Computed values

the reaction of Si(NH₂)₂(OH)-NHSiH₃ (Si3N4 cluster model) with two HF in water to break the Si–N bond (3 further explicit waters, etchant at 1 mol/L, its parts already together, associative path) was studied in B3LYP-D4/C-PCM (remark: this method missed its lab check; probably overstates the barrier, as another protonated group would leave first; ωB97M-V's Si-N barriers are far below those from measured etch rates), where its Gibbs energy change at 25 °C on going from the structure at the foot of the ωB97M-V barrier to the one at its top equals 49.7 kJ/mol.
the aqueous cleavage of the In-As bond of InCl2(H2O)-AsH2 (a cluster model of InAs) by H3PO4 (3 further explicit waters, etchant at 1 mol/L, a path on which the metal first binds the new group) was studied in B3LYP-D4/C-PCM (remark: this method missed its lab check; the metal has fewer neighbors than in many solids, so may react far more easily than its film; the metal may hold too few waters; ωB97M-V's barriers on metals are below measured ones), where its Gibbs energy change at 25 °C on going from the structure at the foot of the ωB97M-V barrier to the one at its top equals 47.3 kJ/mol.